Simulation summary

Formula & Symmetry & Theory & Remark & Incompressibility [GPa] \\
\hline
Li$_{3}$CsS$_{2}$ & No. 164 & PBE & - & 7 \\
PbNbS$_{2}$ & No. 194 & r²SCAN & - & 77 \\
Ni$_{3}$CoTi$_{2}$Si$_{6}$ & No. 38 & MACE-MPA-0 (machine-learned potential) & doubtful: it relaxed to a cell whose proportions differ from the given one's by over 8% & 155 \\
PrCeH$_{4}$ & No. 166 & PET-OMat-S (machine-learned potential) & - & 62 \\